Simulation summary

PtCu4 (R-3m) by MACE-MPA-0 (machine-learned potential) => lowest ω_opt(Γ) (< 0 if imaginary) 54.31 cm⁻¹
Nb2VN3 (Pmn21) by DFT (PBE) => lattice parameter a 2.909 Å, lattice constant b 8.427 Å, unit-cell edge length c 5.007 Å
otavite (CdCO3) (R-3c), neutral O vacancy, 30-atom cell by DFT (PBEsol) => calculated maximum bandgap in the neighbourhood of the Fermi energy 2.570 eV, calculated ε(lowest unoccupied) − ε(highest occupied) 2.570 eV
HfZrSnSe6, sheet by DFT (PBEsol) => calculated Eg 0.4 eV
Al₃Ga₂ScN₆ (#8) by r²SCAN0 => calculated maximum bandgap in the neighbourhood of the Fermi energy 5.387 eV, calculated ε(lowest unoccupied) − ε(highest occupied) 5.387 eV
CoAgCu3 (Imm2), (010) surface, 3.7 Å film by DFT (PBE) => total magnetic moment per atom 0.4 μB/atom
Li₂ClBr (#123), (110) surface plane, thickness t = 16.0 Å by PBE+D3(BJ) => ionization energy 6.9 eV
epsilon-SnAg₃ (#59) by DFT (PBE) (remark: doubtful: it includes the strain energy of another functional's geometry) => formation energy 0.0 eV/atom; vs experiment: formation enthalpy = -16.8 kJ/mol, or -0.0435 eV/atom (298 K)
GeSi₂C₂Sn (#156), (11-20) surface plane, thickness t = 5.2 Å by DFT (r2SCAN) => average nearest-neighbor distance ⟨dNN⟩ 1.951 Å, geometric slab thickness excluding atomic radii 4.683 Å, separation of the closest pair of atoms 1.563 Å
Pb₄S₃Se (#166) by DFT (PBE) => volume 28 Å3/atom
Ni₄Ti₄Si₃Ge (#215) by DFT (PBEsol) => formation energy -0.8 eV/atom
MgZnO2 (Pmn21), (100) surface, 9.9 Å film by HSE06@PBE => ionization energy 7.3 eV